Q: What does HISS give for a substitutional chlorine impurity (Cl_O) in amorphous InGaZnO₄ prepared by melt quenching at 270 K/ps (O site, original bond lengths Ga–O 1.87 Å, Zn–O 2.03 and 2.05 Å, In–O 2.26 Å) (remark: a learned potential made the glass; not checked against measurements; one site in one model; includes a lasting rearrangement of the glass)?
A: The Fermi level, counted upwards from the conduction band minimum, at which the ion takes two electrons and parts into a neutral O vacancy and a distant ion (charge +1) is 0.30 eV.

Q: What does HSE06 ΔSCF on r2SCAN geometries give for a complex of a strontium substitutional on hafnium and an oxygen vacancy (Sr_Hf–V_O) in HfZrO₄ (space group Pc) (polar orthorhombic phase, Hf and Zr in alternate (001) planes, charge 0, on the O site with 2 Hf at 2.04 to 2.13 Å and 1 Zr at 2.17 Å, atom: Zr with 6 O at 2.01 to 2.18 Å, 2.4 Å from the defect) (remark: such values missed their lab check, which had only other elements)?
A: The Zr 3d core-level binding energy shift from the defect-free crystal is 0.05 eV.

Q: What does r2SCAN give for NbN (space group Fm-3m) (in compression along [100], other stresses relaxed) (remark: in r2SCAN the structure is unstable, or nearly so, even before it's strained)?
A: The relative volume change at 0.8% compressive strain is -0.5 %, the relative volume change at 2% compressive strain is -1.3 %, the relative volume change at 4% compressive strain is -2.4 %, the relative volume change at 6% compressive strain is -3.7 %, the relative volume change at 8% compressive strain is -4.7 % and the relative volume change at 10% compressive strain is -5.7 %.

Q: What does RPBE at r2SCAN's lattice give for a complex of a lanthanum substitutional on hafnium and hydrogen at an interstitial site (La_Hf–Hᵢ) in zircon-type HfSiO₄ (charge 0, C1 symmetry, local vibrational mode: the highest of 4, mainly a stretch of O-H) (remark: rough, as the stretch pulls hard on its neighbours)?
A: The harmonic mode frequency ω (96-site supercell, Brillouin zone sampled at one point) is 2919 cm⁻¹.

Q: What does r2SCAN give for a sodium substitutional on gallium (Na_Ga) in GaN (charge -2, C3v symmetry, local vibrational mode: the highest of 7, mostly of atoms other than the defect's Na, 2-fold degenerate) (remark: may lie within the host's longitudinal optical band)?
A: The fraction of the mode's kinetic energy on an N atom 2.19 Å from the defect's Na (largest fraction among 3 such atoms) is 0.27, the fraction of the mode's kinetic energy on an N atom 2.19 Å from the defect's Na (2nd largest fraction among 3 such atoms) is 0.26, the proportion of the vibrational mode's kinetic energy carried by an N neighbour 2.19 Å away from the Na of the defect (3rd greatest share of 3 such neighbours) is 0.21 and the fractional contribution to the kinetic energy of the mode from one nitrogen atom located 2.20 Å from the defect sodium is 0.04.

Q: What does rev-vdW-DF2 give for the Langmuir–Hinshelwood step Al(CH₃)(a) + H(a) → Al(a) + CH₄(a) on the (100) face of Rh?
A: The aluminum-carbon distance in the activated complex (bond being broken) is 2.17 angstrom, the carbon-hydrogen distance in the activated complex (bond being formed) is 1.49 angstrom, the magnitude of the TS imaginary frequency with the slab atoms held fixed is 1180 cm⁻¹, the Bader charge on the adsorbate in the transition state (net) is 1.43 e and the ΔE_ZPE‡ for the forward reaction is -0.02 eV.

Q: What does r2SCAN+rVV10 give for an F atom (bonded to C, and to Ta of the surface) of intact adsorbed CHF3 on clean, distorted cubic TaN(100) surface (surface coverage 0.65 nm⁻²) (remark: the thin slab distorts; the surface is metastable, as it has a lower form)?
A: The internuclear distance of the fluorine-carbon bond is 1.38 angstrom, the fluorine–tantalum bond distance to the surface is 2.47 angstrom and the height h above the top non-H atom of the adsorbate-free slab is 1.8 angstrom.

Task: estimate the rev-vdW-DF2 result for atomic nitrogen occupying a subsurface interstice of the stepped Ru(101̄5) facet (weakest-bound of 5 N_ads per cell (4.9 nm⁻²) taken to its lowest-energy N_sub site ≤ 2.15 Å deep, the rest remaining N_ads).
Answer: N height above the topmost atoms of the clean surface -1.01 angstrom, closest nitrogen–ruthenium contact distance 1.86 angstrom, shortest distance from this nitrogen atom to another nitrogen atom of the layer 3.12 angstrom and Bader charge of the nitrogen atom -0.92 e

Q: What does PBEsol + harmonic transition-state theory on rescaled r2SCAN geometries and vibrations give for migration of the argon interstitial in TiSi₂ (space group Fddd) (stable configuration: substitutional Ar plus the Si it ejects, parallel to [001], the direction of highest diffusivity, shortest cell edge a, longest c) (remark: not checked against measurements; the small cell strains the interstitial, raising its energy; the small cell strains the saddle, raising its energy; one saddle of the network is mostly a move of host atoms, with an assumed prefactor; an unconverged hop may be higher; a lower path may have been missed; most of the impurity would be trapped at vacancies, so a measured diffusivity would be lower)?
A: The base-10 logarithm of the diffusivity D (m²/s) at 100 °C is -18.7, the base-10 logarithm of the diffusivity D (m²/s) at 400 °C is -13.7, the base-10 logarithm of the diffusivity D (m²/s) at 800 °C is -11.4, the apparent activation energy of the diffusion coefficient at 400 °C is 0.82 eV and the log₁₀[D₀/(m² s⁻¹)] at 400 °C is -7.5.

Task: estimate the r2SCAN result for a complex of a phosphorus substitutional on tellurium and hydrogen at an interstitial site (P_Te–Hᵢ) in CdTe (ground-state structure at each charge state q) (remark: not checked against measurements).
Answer: defect relaxation volume for q = 0 -4.6 Å3, slope of the defect formation energy versus biaxial strain in the (001) plane (tensile positive) for charge state 0 8 meV/%, rate of change of the formation energy with uniaxial-stress tensile strain along [110], q = 0, lowest value over orientations 0 meV/% and strain sensitivity of the defect formation energy under [110] uniaxial tensile stress, signed maximum over orientations (q = 0) 7 meV/%

Q: What does r2SCAN+rVV10//rev-vdW-DF2 give for Al(N(CH3)2)(iPr-amd) adsorbed on Al/Cu-terminated η2-CuAl(001) (axes b < c < a) (iPr-amd: N,N'-diisopropylacetamidinate) (remark: the same calculation in rev-vdW-DF2 missed its lab check)?
A: The formation energy (reference phases: Al(s), CH₄(g), NH₃(g), H₂(g)) is 6.31 eV.

Q: What does HSE06 on r2SCAN+rVV10 geometries give for polar orthorhombic (Pca21) Hf0.5Zr0.5O2 with Ce on 12.5% of the cation sites ((001) film at -2% biaxial strain, one quasi-random Hf14Zr14Ce4O64 cell, uniform polarization reversal with the polar and spacer layers swapping roles) (remark: not checked against measurements)?
A: The polarization switching barrier is 35.8 meV per formula unit.

Q: What does harmonic transition-state theory on optB88-vdW//rev-vdW-DF2 give for the reaction TiF4* → TiF3* + F* on Al-terminated γ-TiAl(110) precovered with 6.6 C2H5 per nm² (A = 1.37 nm²) (remark: the same calculation in rev-vdW-DF2 missed its lab check on clean surfaces' barriers; the surface itself rearranges; the layer rearranges into a higher form than its reference, and a lower one may exist; may include a further rebuilding of the surface; may be too fast, as any rise to the separated fragments isn't counted)?
A: The base-10 logarithm of the forward reaction rate constant in s⁻¹ at 200 °C is 11.1, the base-10 logarithm of the forward reaction rate constant in s⁻¹ at 300 °C is 11.4 and the base-10 logarithm of the forward reaction rate constant in s⁻¹ at 400 °C is 11.6.

Task: estimate the r2SCAN+rVV10 result for Zn₀.₆₇Mg₀.₃₃O in the flat-layer P6_3/mmc-type hexagonal structure (planarity imposed), cation sites 4.17% occupied by Si and 4.17% vacant for charge neutrality (fully relaxed, single Zn₂₈Mg₁₆Si₂O₄₈ SQS) (remark: not checked against measurements).
Answer: cell length a 3.421 angstrom and unit-cell dimension along the c axis 4.313 angstrom

Q: What does r2SCAN give for a complex of a carbon substitutional on oxygen and an yttrium substitutional on zirconium (C_O–Y_Zr) in monoclinic ZrO₂ (space group P2₁/c) (O site (3 × Zr, 2.05–2.16 Å), q = +3) (remark: such values missed their lab check)?
A: The initial-state O 1s core-level binding energy shift relative to the pristine crystal for an atom 3.3 Å from the defect center is 0.56 eV, the initial-state O 1s ΔBE referenced to the defect-free host (1 atom, distance to defect center 3.4 Å, algebraic minimum over 2 nonequivalent sites at that distance) is 0.44 eV, the initial-state O 1s core-level binding energy shift relative to the pristine crystal for an atom 3.4 Å from the defect center (higher value of 2 inequivalent site types at that distance) is 0.68 eV, the initial-state O 1s core-level binding energy shift relative to the pristine crystal for an atom 3.5 Å from the defect center is 0.60 eV, the initial-state O 1s core-level binding energy shift relative to the pristine crystal for an atom 3.7 Å from the defect center is 0.36 eV and the initial-state O 1s core-level binding energy shift relative to the pristine crystal for an atom 4.2 Å from the defect center is 0.68 eV.

Q: What does r2SCAN+rVV10//rev-vdW-DF2 give for the reaction Ir(C2H4)2(Cp)* → Ir(C2H4)2* + (Cp)* on Ir(111) precovered with 5.0 O per nm² (A = 1.61 nm²) (remark: the same calculation in rev-vdW-DF2 missed its lab check on clean surfaces' barriers; any barrier to entering the layer is left out; the saddle is mainly another motion than the bond's breaking)?
A: The TS energy vs. gas-phase reactant is -0.40 eV.